Simulation summary

K2NbO3(OH) (P21) | DFT-r2SCAN (remark: without LO-TO splitting) | ω_max(Γ): 3572 1/cm
AgPt(CN)3 (Cc) | DFT-r2SCAN (remark: without LO-TO splitting) | ω_max(Γ): 2283 1/cm